Simulation summary

formula; symmetry; case; method; remark; result
Si dangling bond (backed by three O) with As in place of the Si near the interface of SiO2 on Si(001); -; a-SiO₂ side of interface 1, d = 3.1 Å; HISS; "one site in one model; shallow levels aren't counted"; stable charge across the gap of Si 0.00 e
short-circuited RuAl(110)/Hf₀.₅Zr₀.₅O₂(001)/RuAl(110) capacitor with a ferroelectric Pca2_1 film; -; 4 cation planes thick, ordered alloy, CsCl-type RuAl strained to fit the film, abrupt single-domain model, polarization counted from cubic fluorite, at the interface that the polarization points away from; r²SCAN+rVV10; not checked against measurements; "areal density of contacts from the film's O to the electrode's Al 7.6 per nm²; shortest length of contacts from the film's O to the electrode's Al 1.82 Å; mean length of contacts from the film's O to the electrode's Al 1.87 Å; areal density of contacts from the film's O to the electrode's Ru 11.4 per nm²; shortest length of contacts from the film's O to the electrode's Ru 2.13 Å; mean length of contacts from the film's O to the electrode's Ru 2.22 Å"
reaction ZrF₄(PH₃)(g) → ZrF₃(PH₃)(g) + F(g); -; -; B2GP-PLYP-D3(BJ)//ωB97X-D3(BJ); not checked against measurements; bond dissociation energy at 0 K 6.72 eV
alpha-quartz SiO₂; P3₂21; oxygen-site carbon (C(O)), M_tot = 1 μ_B at q = -1, M_tot = 0 μ_B at q = -2; DD-r²SCAN; -; "transition level above valence band (-1/-2) 7.74 eV; transition level below conduction band (-1/-2) 2.84 eV"
Ni at the [1-210](10-11) STGB in hcp Ru (tilt axis [1-210], boundary plane (10-11)); -; one solute per 0.66 nm² of boundary area; r2SCAN meta-GGA; not checked against measurements; free-surface segregation energy from a substitutional site in bulk Ru (negative if bound) (solute at its most stable site on either fracture surface) -0.66 eV
gaseous BMe2(OEt); -; name: ethoxydimethylborane; binary-encounter-Bethe (BEB) theory on Hartree-Fock orbitals with an ωB97M-V threshold; not checked against measurements; "peak total electron-impact ionization cross section 14.3 Å²; electron energy at the peak of the ionization cross section 78 eV"
wurtzite ZnO with Mg on 25% of the cation sites, with the dopants filling adjacent basal planes in turn; -; stress-free, Zn36Mg12O48 cell, uniform polarization reversal through the layered hexagonal structure; r2SCAN meta-GGA; "the same calculation in r2SCAN+rVV10 missed its lab check; real films switch at far lower fields"; "intrinsic coercive field from the path's steepest slope (forward) 15.2 MV/cm; intrinsic coercive field from the path's steepest slope (backward) 15.2 MV/cm"
bare bixbyite-type In₂O₃(111); -; reaction In* + WCl6(g) → [1 W in In's place, with 3 Cl adsorbed]* + InCl3(g) at a top In atom (originally bonded to 5 O), lateral cell area of 1.78 nm²; r²SCAN+rVV10; not checked against measurements; reaction energy of the conversion -5.66 eV
3C-SiC; F-43m; Br on C's site, charge +3, no free-carrier scattering, 1e20 defects/cm³, 300 K, relaxation-time approximation; PBEsol (partly with r²SCAN force constants) + T-matrix and Boltzmann transport; "the same calculation in r2SCAN missed its lab check on dopants that give free carriers; the defect's scattering is probably a little low; may not be converged in the phonon mesh; from a small supercell, whose images affect the defect strongly"; "phonon frequency (below which 50% of the heat is carried) 2.0 THz; phonon mean free path (below which 50% of the heat is carried) 1800 nm"
Ni single atom + 2 V_S (adjacent, both top layer) in free-standing 1H-MoS₂ monolayer; -; -; r²SCAN+rVV10; "not checked against measurements; the top is a crossing of two electronic states; assumes that the spin changes freely"; "barrier to pass through the sheet from where it lands (from above) 2.93 eV; barrier to pass through the sheet from where it lands (from below) 2.13 eV"
aqueous cleavage of the Si-O bond of Si(OH)2-O in the ring Si(OH)2O(Si(OH)2O)2 (a cluster model of strained SiO2) by acid hydrolysis with H3O⁺; -; 3 added explicit waters, c(etchant) = 1 mol/L, associative path instead of the lowest path located; LC-ωPBE-D3(BJ)/SMD//B3LYP-D4; "this method missed its lab check; probably too high, as the hydronium must stay beside the bond"; Gibbs energy barrier at 25 °C (largest rise from the reactants or any minimum reached first) 96.0 kJ/mol
W; Im-3m; interstitial sulfur (Sᵢ) diffusion; r²SCAN+rVV10 + harmonic transition-state theory on rescaled r²SCAN geometries and vibrations; "not checked against measurements; the barrier differs much at the rougher settings that chose the path; most of the impurity would be trapped at vacancies, so a measured diffusivity would be lower"; "log10 of the diffusivity in m²/s (100 °C) -10.0; log10 of the diffusivity in m²/s (400 °C) -8.7; log10 of the diffusivity in m²/s (800 °C) -8.1; activation energy of diffusion (Arrhenius slope at 400 °C) 0.21 eV; log10 of the diffusion prefactor D0 in m²/s (400 °C) -7.1"
CH₃C(CH₂)CH₃_ads on iridium (111); -; -; rev-vdW-DF2; -; "shortest bond from adsorbate C to surface Ir 2.14 Å; longest C-C bond length within the adsorbate 1.53 Å"
monoclinic Hf₀.₅Zr₀.₅O₂, space group P21/c, doped with erbium (18.8% of cation sites) and containing 4.69% compensating oxygen vacancies; -; zero external stress, random alloy modelled by one Hf₁₃Zr₁₃Er₆O₆₁ SQS; r²SCAN+rVV10; "not checked against measurements; the polar phase is strongly distorted; a more distorted form of the stress-free polar phase is lower"; energy relative to the polar Pca21 phase -9.8 meV per formula unit
Cl atom transfer from adsorbed SiHCl₂ to the Si-terminated NiSi₂(111) surface, leaving SiHCl*; -; -; r²SCAN+rVV10//rev-vdW-DF2; the same calculation in rev-vdW-DF2 missed its lab check; activation barrier from the adsorbed reactant 0.84 eV
Ta at the Σ9 symmetric tilt boundary with GB plane (114) and tilt axis [1-10] in bcc Mo; -; substitutional at a Mo site 3.6 Å from the GB plane, one solute per 0.84 nm²; r2SCAN meta-GGA; this method missed its lab check; segregation energy from a substitutional site in bulk Mo (negative if bound) 0.11 eV
wurtzite AlN doped with 16.7% In on the cation sites; -; (0001) film, -2% epitaxial strain, one Al₄₀In₈N₄₈ SQS supercell; r²SCAN+rVV10; this method missed its lab check; electromechanical coupling kt² 3.1 %
S substituting for Al at the Σ3 (111)[1-10] symmetric tilt grain boundary in NiAl with the CsCl structure; -; one solute per 0.57 nm² of boundary area; r2SCAN meta-GGA; not checked against measurements; segregation energy from a substitutional site in bulk NiAl (negative if bound) (most stable site) -0.96 eV
HfZrO4; Pc; Al on Zr's site, polar orthorhombic phase, Hf and Zr in alternate (001) planes, charge 0, spin 1/2, about C1 symmetry, nucleus: Al with 6 O at 1.92 to 2.00 Å, part of the defect, 1.97 Å from the atom with the most spin; HSE06 hybrid DFT; a lower, rearranged state exists; "quadrupole coupling eQVzz/h of ²⁷Al 3.12 MHz; field-gradient asymmetry η 0.64; net spin on the atom (in its Voronoi cell) -0.008 electrons; net s spin on the atom (in its PAW sphere) -0.003 electrons; net p spin on the atom (in its PAW sphere) -0.004 electrons; net d spin on the atom (in its PAW sphere) -0.001 electrons"
diamond-cubic Ge; Fd-3m; iron interstitial defect (Feᵢ), charge-state-specific ground-state geometry; HSE06 hybrid DFT; -; "lowest principal value of the elastic dipole (positive if it expands the crystal) (charge +1, Fermi level at the valence band top) 3.9 eV; middle principal value of the elastic dipole (positive if it expands the crystal) (charge +1, Fermi level at the valence band top) 3.9 eV; highest principal value of the elastic dipole (positive if it expands the crystal) (charge +1, Fermi level at the valence band top) 5.1 eV"
beta-Si₃N₄; -; silver interstitial defect (Agᵢ), charge-state-specific ground-state geometry; r2SCAN meta-GGA; not checked against measurements; "transition level above valence band (+1/0) 3.78 eV; pressure coefficient of the transition level's height above the valence band (+1/0) 6 meV/GPa; pressure coefficient of the transition level's depth below the conduction band (+1/0) 8 meV/GPa"
interstitial Tl solute atom in hydrogen-containing amorphous silicon nitride (SiN:H, 20% H); -; q = +1, midgap Fermi level, mean over the most stable site in each supercell; PBEsol on r²SCAN geometries; "not checked against measurements; the glass is a bond-switching model; the guest binds to a flaw of the glass in some cells"; "solution energy (against bulk Tl) 0.94 eV; solution energy (against a free Tl atom) -1.45 eV"
a-InGaZnO (In:Ga:Zn = 5:1:3); -; "O atom (neighbours Zn at 1.98 Å (which has 4 O), In at 2.18 Å (5 O), In at 2.23 Å (6 O), In at 2.29 Å (5 O); 2.73 Å from the defect) at an O vacancy holding one H (charge 0; as H on metal; the missing O was bonded to 2 In, 1 Ga and 1 Zn; nearest metals In at 2.0 Å, In at 2.0 Å, In at 2.6 Å, In at 3.3 Å and Ga at 3.5 Å)"; LAK on r²SCAN geometries; "not checked against measurements; a learned potential made the glass; the structure isn't a minimum in HSE06; it may ionize in a larger cell; this form is never the stable one in HSE06"; "isotropic ¹⁷O hyperfine coupling -102 MHz; principal ¹⁷O hyperfine value (smallest in size) -93.0 MHz; principal ¹⁷O hyperfine value (middle in size) -93.0 MHz; principal ¹⁷O hyperfine value (largest in size) -122 MHz"
loss of F⁻ from IrOF₂ on gas-phase electron attachment to leave neutral IrOF; -; -; PBE0-D3(BJ)//ωB97X-D3(BJ); not checked against measurements; thermochemical threshold energy at 0 K 0.13 eV
Dy-doped anatase TiO₂ with 2 Dy substituting for Ti and 1 oxygen vacancy per 12 formula units; -; minimum-energy configuration among those examined, symmetry P1, at zero applied stress, ideal anatase axes ordered a ≤ b; GGA-PBEsol; "the same calculation in PBEsol on the r2SCAN+rVV10 structure missed its lab check; the anatase cell is partly reconstructed"; "optical permittivity along a 5.98; optical permittivity along b 5.74; optical permittivity along c 6.02"
nonpolar orthorhombic Pbcn polymorph of HfO₂ at an In cation fraction of 12.5% and a compensating O-vacancy site fraction of 3.12%; -; zero external stress, random alloy modelled by one Hf₂₈In₄O₆₂ SQS; r²SCAN+rVV10; -; volume per cation site 36.52 Å³
hydroxylated monoclinic ZrO₂(-111) facet bearing 4.5 bridging OH groups per square nanometer; -; reaction O-H* + RuCpEt(CO)2 → O-RuEt(CO)2* + CpH (RuCpEt(CO)2 = dicarbonyl(cyclopentadienyl)(ethyl)ruthenium), 1.33 nm² surface unit cell, gas-phase pressure of 10 Pa; transition-state theory on HSE06-D3(BJ)//r²SCAN+rVV10; r2SCAN+rVV10 missed its lab check on sticking probabilities; "log10 of the net rate per site in s⁻¹, ignoring competing reactions (150 °C) -8.9; log10 of the net rate per site in s⁻¹, ignoring competing reactions (250 °C) -6.6; log10 of the net rate per site in s⁻¹, ignoring competing reactions (350 °C) -5.0; log10 of the net rate per site in s⁻¹, ignoring competing reactions (450 °C) -3.8"
cleavage of the Si–Cl bond by water, assisted by HF, in the SiH₂(SiH₃)–Cl cluster model of halogen-etched silicon in aqueous solution; -; 3 additional explicit waters, etchant concentration 1 mol/L, direct mechanism with no adduct formation, alternative to the lowest-energy path located; ωB97M-V/C-PCM//B3LYP-D4; this method missed its lab check; Gibbs energy barrier at 25 °C (largest rise from the reactants or any minimum reached first) 53.1 kJ/mol
a-SiCN:H (21 at.% H, Si₄₆N₃₂C₂₆H₂₈); -; reaction Si-N + NH3 → Si-NH2 + H-N of one molecule with one Si-N bond, for cleavage of one typical 1.73 Å bond between the Si under attack (bound to 1 H, 2 N, 1 C) and the departing N (bound to 3 Si, at 123° and 126° to that bond); r²SCAN+rVV10; "the glass is a bond-switching model; this glass's gap and easiest reactions may be those of defects; the attacked bond doesn't fully break"; zero-point correction to the transition-state energy (relative to the free gas and the empty glass) 0.03 eV
N on O's site in amorphous InGaZnO4 of low density (4.75 g/cm³); -; at an O site originally bonded to Ga at 1.82 Å, In at 2.07 Å, In at 2.17 Å; r2SCAN meta-GGA; "a learned potential made the glass; not checked against measurements, and a related check on crystals missed; one site in one model"; transition level above valence band (+1/-1) 0.76 eV
layered hexagonal (held flat) Al0.75Sc0.25N with B on 8.33% of the cation sites; -; clamped to the wurtzite phase's (0001) plane at -2% biaxial strain, one quasi-random Al32Sc12B4N48 cell; r2SCAN meta-GGA; not checked against measurements; energy relative to the wurtzite film 298.7 meV per formula unit
Ga2O3; C2/m; β-gallia-type structure, axes b < c < a, β = 104°, in shear on (100) along [001], other stresses relaxed; r2SCAN meta-GGA; -; "shortest Ga-O distance (among the unstrained crystal's neighbours, at the highest stress) 1.84 Å; longest Ga-O distance (among the unstrained crystal's neighbours, at the highest stress) 2.21 Å"